With r2SCAN+rVV10, we obtain for CuHgIS (Pna2_1) an E_form of -0.3 eV per atom.
With r2SCAN+rVV10, we obtain for Bi15O24Y (Pm) a ρ of 9.08 g/cm^3, an energy relative to competing phases of 37 meV per atom and an atomization energy per atom of 4.25 eV per atom.
With PBE0, we obtain for Al4Br3I3P2 (I-4) a computed electronic band gap of 3.8 eV.
Calculations on K7LiO12Pb8 (R3) with HSE06 yield a computed direct band gap of 2.48 eV.
Calculations on the (001) surface of Nb3Cu2Ag2 (Fmmm) with r2SCAN yield a work function φ of 4.2 eV.
With r2SCAN+U+rVV10, we obtain for Mo2NiO7 (P-3) a net magnetic moment μ of 0.0 μB/atom.
Calculations on In2GaAs3 (Imm2) with r2SCAN yield a net magnetic moment μ of 0.0 μB/atom.
Calculations on CHfInNOSc3Sr (Cmcm) with r2SCAN yield an average volume per atom of 18 Å³/atom.
Calculations on GdSc23Te12S24 (Pmm2) with HSE06 yield a computed electronic band gap of 1.5 eV.
Calculations on Hg5S8Zn3 (I-4m2) with G0W0 with spin-orbit coupling yield a computed electronic band gap of 1.2 eV.
Calculations on Ca6Cu22In (Fm-3m) with r2SCAN yield an E_form of -0.1 eV per atom.
Calculations on Bi3O6Y (R3c) with r2SCAN yield a ρ of 7.85 g/cm^3, an energy relative to competing phases of 38 meV per atom and an atomization energy per atom of 4.71 eV per atom.